crystal & system & functional & remark & molecular Bader charge [e] & molecular bond length [Å] & maximum displacement magnitude among the glass matrix atoms [Å] & deformation energy of the glass [eV] \\
\hline
low-density SiO$_2$ glass & one N2 molecule, most favorable site in one cell, center to nearest glass atom 3.19 Å before insertion, shortest contact after insertion 3.18 Å for N–O, no thermal motion & r²SCAN+rVV10 & the glass is a bond-switching model & -0.01 & 1.113 & 0.10 & 0.00 \\